DFT results

the gas-phase dissociative ionization e⁻ + B(CF3)Cl2 → B(CF3)Cl⁺ + Cl + 2 e⁻ by ωB97M-V//ωB97X-D3(BJ) (remark: not checked against measurements) → thermochemical threshold energy at 0 K 13.36 eV
dissociative electron capture by gaseous TaOI2 to give TaOI + I⁻ by r2SCAN-D4//ωB97X-D3(BJ) (remark: not checked against measurements; a ground state's spin is unsure) → thermochemical threshold energy at 0 K 0.82 eV
gas-phase electron-impact dissociative ionization e + GaCl2I → GaClI⁺ + Cl + 2e by ωB97M-V//ωB97X-D3(BJ) (remark: not checked against measurements) → thermochemical threshold energy at 0 K 11.76 eV
gas-phase dissociative electron attachment e⁻ + AsH2(tBu) → AsH(tBu)⁻ + H by CCSD(T)//ωB97X-D3(BJ) (remark: not checked against measurements) → thermochemical threshold energy at 0 K 1.97 eV
gas-phase dissociative ionization e⁻ + Si(iPr)F2 → SiF2 + iPr⁺ + 2 e⁻ by B2GP-PLYP-D3(BJ)//ωB97X-D3(BJ) (remark: not checked against measurements) → thermochemical threshold energy at 0 K 8.82 eV
gas-phase reaction e + TeO2Br2 → TeO2Br⁺ + Br + 2e with rearrangement of the fragment ion by r2SCAN-D4//ωB97X-D3(BJ) (remark: not checked against measurements) → thermochemical threshold energy at 0 K 11.25 eV
the gas-phase dissociative ionization e⁻ + ZrCl2 → ZrCl⁺ + Cl + 2 e⁻ by CCSD(T)//ωB97X-D3(BJ) (remark: not checked against measurements) → thermochemical threshold energy at 0 K 11.92 eV
ionizing electron–SnCl2(OH) collision producing SnCl2 + OH⁺ + 2e in the gas phase by CCSD(T)//ωB97X-D3(BJ) (remark: not checked against measurements) → thermochemical threshold energy at 0 K 14.77 eV
gas-phase ion-pair formation e⁻ + ZnH(vinyl) → ZnH⁺ + C2H3⁻ + e⁻ by B2GP-PLYP-D3(BJ)//ωB97X-D3(BJ) (remark: not checked against measurements) → thermochemical threshold energy at 0 K 10.72 eV
electron-attachment-induced CF3 loss from gas-phase GeH3(CF3) giving GeH3⁻ by CCSD(T)//ωB97X-D3(BJ) (remark: not checked against measurements) → thermochemical threshold energy at 0 K 1.69 eV
ionizing collision of an electron with a free Si2Cl6 molecule producing Si(SiCl3)Cl2 + Cl⁺ + 2e by r2SCAN-D4//ωB97X-D3(BJ) (remark: not checked against measurements) → thermochemical threshold energy at 0 K 17.51 eV
gas-phase dissociative electron attachment e⁻ + Me2NNH2 → CH3NNH2 + CH3⁻, parent molecule: 1,1-dimethylhydrazine by PBE0-D3(BJ)//ωB97X-D3(BJ) (remark: not checked against measurements) → thermochemical threshold energy at 0 K 2.62 eV
gas-phase electron-impact dissociative ionization e + YH3 → YH2⁺ + H + 2e by ωB97M-V//ωB97X-D3(BJ) (remark: not checked against measurements) → thermochemical threshold energy at 0 K 9.26 eV
gas-phase dissociative electron attachment e⁻ + GaCl(NEtMe) → GaCl⁻ + NEtMe by r2SCAN-D4//ωB97X-D3(BJ) (remark: not checked against measurements) → thermochemical threshold energy at 0 K 0.52 eV
electron-induced heterolytic cleavage CrO3 → CrO2⁺ + O⁻ in the gas phase by r2SCAN-D4//ωB97X-D3(BJ) (remark: not checked against measurements) → thermochemical threshold energy at 0 K 13.02 eV
dissociative attachment of a free electron to OsO2 (gas phase, products OsO⁻ and O) by ωB97M-V//ωB97X-D3(BJ) (remark: not checked against measurements) → thermochemical threshold energy at 0 K 4.21 eV
gas-phase dissociative ionization e⁻ + SnH2(NHMe2) → SnH(NHMe2) + H⁺ + 2 e⁻ by PBE0-D3(BJ)//ωB97X-D3(BJ) (remark: not checked against measurements) → thermochemical threshold energy at 0 K 16.30 eV
gas-phase ion-pair formation e⁻ + SeH(NMe2) → Se(NMe2)⁺ + H⁻ + e⁻ by CCSD(T)//ωB97X-D3(BJ) (remark: not checked against measurements) → thermochemical threshold energy at 0 K 9.64 eV
gas-phase dissociative ionization e⁻ + TiCl3(StBu) → TiCl3 + StBu⁺ (rearranged) + 2 e⁻ by ωB97M-V//ωB97X-D3(BJ) (remark: not checked against measurements) → thermochemical threshold energy at 0 K 8.80 eV
the gas-phase ion-pair formation e⁻ + Ta(NEt)I3 → Ta(NEt)I2⁺ + I⁻ + e⁻ by PBE0-D3(BJ)//ωB97X-D3(BJ) (remark: not checked against measurements) → thermochemical threshold energy at 0 K 7.92 eV
gas-phase dissociative electron attachment e⁻ + SnMe3(CH2SiMe3) → SnMe2(CH2SiMe3) + CH3⁻ by B2GP-PLYP-D3(BJ)//ωB97X-D3(BJ) (remark: not checked against measurements) → thermochemical threshold energy at 0 K 2.96 eV
dissociative electron capture by gaseous SF3 to give SF2 + F⁻ by B2GP-PLYP-D3(BJ)//ωB97X-D3(BJ) (remark: not checked against measurements) → thermochemical threshold energy at 0 K -0.93 eV
the gas-phase dissociative ionization e⁻ + P(NMe2) → P⁺ + NMe2 + 2 e⁻ by r2SCAN-D4//ωB97X-D3(BJ) (remark: not checked against measurements) → thermochemical threshold energy at 0 K 13.28 eV
gas-phase ion-pair formation e⁻ + W(OMe)2 → W(OMe)⁺ + OCH3⁻ + e⁻ by PBE0-D3(BJ)//ωB97X-D3(BJ) (remark: not checked against measurements; a ground state's spin is unsure) → thermochemical threshold energy at 0 K 10.48 eV
the gas-phase dissociative electron attachment e⁻ + P(SiH3)2 → P(SiH3) + SiH3⁻ by CCSD(T)//ωB97X-D3(BJ) (remark: not checked against measurements) → thermochemical threshold energy at 0 K 1.48 eV
the gas-phase dissociative ionization e⁻ + GaCl3(PH3) → GaCl2(PH3)⁺ + Cl + 2 e⁻ by CCSD(T)//ωB97X-D3(BJ) (remark: not checked against measurements) → thermochemical threshold energy at 0 K 11.06 eV
gas-phase dissociative electron attachment e⁻ + HfCpH3 → HfH3 + Cp⁻ by B2GP-PLYP-D3(BJ)//ωB97X-D3(BJ) (remark: not checked against measurements) → thermochemical threshold energy at 0 K 3.28 eV
gas-phase dissociative ionization e⁻ + Mo(C4H6)(CO)2 → Mo(CO)2 + 1,3-C4H6⁺ + 2 e⁻, ligand: butadiene by PBE0-D3(BJ)//ωB97X-D3(BJ) (remark: not checked against measurements; a ground state's spin is unsure) → thermochemical threshold energy at 0 K 11.72 eV
gas-phase dissociative ionization e⁻ + MoCpH(CO)2 → MoCp(CO)2⁺ + H + 2 e⁻ by ωB97M-V//ωB97X-D3(BJ) (remark: not checked against measurements; a ground state's spin is unsure) → thermochemical threshold energy at 0 K 9.50 eV
gas-phase ion-pair formation e⁻ + AlHPh → AlH⁺ + Ph⁻ + e⁻ by B2GP-PLYP-D3(BJ)//ωB97X-D3(BJ) (remark: not checked against measurements) → thermochemical threshold energy at 0 K 9.55 eV
gas-phase dissociative ionization e⁻ + Sb(SiMe3)3 → Sb(SiMe3)2 + SiMe3⁺ + 2 e⁻ by B2GP-PLYP-D3(BJ)//ωB97X-D3(BJ) (remark: not checked against measurements) → thermochemical threshold energy at 0 K 8.96 eV
electron-attachment-induced SH loss from gas-phase SiF3(SH) giving SiF3⁻ by CCSD(T)//ωB97X-D3(BJ) (remark: not checked against measurements) → thermochemical threshold energy at 0 K 1.76 eV